Crystal	Space group	Case	Functional	Result
Ge5Si	I-4m2	-0.8% biaxial strain in the (001) plane	DFT-r2SCAN	energy relative to the unstrained structure 1.585 meV atom⁻¹; mean in-plane normal stress in the tension-positive convention -1.154 GPa
Au	Fm-3m	-3% biaxial strain in the (111) plane	SevenNet-0 (machine-learned potential)	energy relative to the unstrained structure 6.786 meV atom⁻¹; mean in-plane normal stress in the tension-positive convention -2.656 GPa
LiSb3O4Cl2	Amm2, orthorhombic	ε_biax = +3% in the (100) plane	AM05	energy relative to the unstrained structure 9.282 meV atom⁻¹; mean in-plane normal stress in the tension-positive convention 2.954 GPa
Mg2Zn2SeTe3	P-4m2	+1.5% shear strain between [100] and [001]	DFT-r2SCAN	energy relative to the unstrained structure 0.467 meV atom⁻¹; shear stress σs 0.338 GPa
Ga3P2As	P3m1, trigonal	(0001) in-plane biaxial strain of +3%, no out-of-plane cell relaxation	r2SCAN-L	energy relative to the unstrained structure 24.41 meV atom⁻¹; mean in-plane normal stress in the tension-positive convention 5.074 GPa
ScAlN2	P4/mmm, tetragonal	ε_biax = +2.4% in the (001) plane	DFT-PBEsol	energy relative to the unstrained structure 14.75 meV atom⁻¹; mean in-plane normal stress in the tension-positive convention 9.541 GPa
Sb2Se2Te	R3m, rhombohedral	uniaxial strain ε = -1.2% along [1-100]	SevenNet-l3i5+D3(BJ) (machine-learned potential)	energy relative to the unstrained structure 0.455 meV atom⁻¹; uniaxial stress σ (positive in tension) -0.434 GPa
AgAlSiSe4	I-4, tetragonal	uniaxial strain ε = -2% along [001]	DFT-r2SCAN	energy relative to the unstrained structure 0.780 meV atom⁻¹; uniaxial stress σ (positive in tension) -0.484 GPa